Computed values

Crystal & Theory & Remark & Result \\
\hline
cubic NaBr(100) on tetragonal BaTiO₃(100) & r2SCAN+rVV10 & - & work of separation 1.05 J/m²; minimum atom–atom distance between film and substrate 2.66 angstrom; interface dipole (ID) 0.573 eV \\
F-43m GaAs(111)B on P-3m1 La2O2S(0001) & r2SCAN+rVV10 & - & work of separation 0.965 J/m²; minimum atom–atom distance between film and substrate 1.82 angstrom; interface dipole (ID) 0.993 eV \\
P42/nmc ZrO2(101) on R-3m NiBr2(0001) & r2SCAN+rVV10 & - & work of separation 0.379 J/m²; minimum atom–atom distance between film and substrate 3.28 angstrom; interface dipole (ID) 0.442 eV \\
fcc Ag(100) on cubic SrO(100) & r2SCAN+rVV10 & this method failed a lab check: work of separation & work of separation 0.686 J/m² \\
P-6m2 NbN(10-10) on Fm-3m Al(111) & r2SCAN+rVV10 & - & work of separation 1.92 J/m²; minimum atom–atom distance between film and substrate 1.89 angstrom; contact potential difference V_CPD 1.51 eV \\
cubic HfN(100) on cubic SrO(100) & r2SCAN+rVV10 & this method failed a lab check: work of separation & work of separation 0.700 J/m² \\
cubic FeCo(110) on rock-salt LiF(100) & r2SCAN+rVV10 & this method failed a lab check: work of separation & work of separation 0.423 J/m² \\
Fm-3m KF(100) on P42/nmc HfO2(001) & r2SCAN+rVV10 & - & work of separation 0.504 J/m²; minimum atom–atom distance between film and substrate 2.79 angstrom; interface dipole (ID) -1.74 eV \\
hexagonal LaCu₂(101̄1) on hexagonal GaN(101̄0) & r2SCAN+rVV10 & this method failed a lab check: work of separation & work of separation 2.58 J/m² \\
P4/mmm MnAl(001) on Fm-3m CaS(100), fit 2 & r2SCAN+rVV10 & this method failed a lab check: work of separation & work of separation 0.763 J/m² \\
cubic Co₂MnSi(110) on cubic ZnSe(110) & r2SCAN+rVV10 & this method failed a lab check: work of separation & work of separation 1.64 J/m² \\
rock-salt KF(100) on monoclinic AlGa₃N₄(010) [wurtzite (11-20)] & r2SCAN+rVV10 & - & work of separation 1.05 J/m²; minimum atom–atom distance between film and substrate 1.82 angstrom; interface dipole (ID) -3.44 eV \\
R-3c TeO3(0001) on R-3c Al2O3(0001), fit 2 & r2SCAN+rVV10 & - & work of separation 3.32 J/m²; minimum atom–atom distance between film and substrate 1.78 angstrom; interface dipole (ID) 0.320 eV \\
hexagonal BN(0001) on orthorhombic GeS(100) & r2SCAN+rVV10 & - & work of separation 0.353 J/m²; minimum atom–atom distance between film and substrate 3.36 angstrom; interface dipole (ID) -0.279 eV \\
cubic CuI(110) on half-Heusler NbFeSb(110), fit 2 & r2SCAN+rVV10 & - & work of separation 1.32 J/m²; minimum atom–atom distance between film and substrate 2.44 angstrom; interface dipole (ID) 0.245 eV \\
cubic TaC(100) on hexagonal LaZn₅(101̄0) & r2SCAN+rVV10 & - & work of separation 1.73 J/m²; minimum atom–atom distance between film and substrate 2.04 angstrom; contact potential difference V_CPD -0.613 eV \\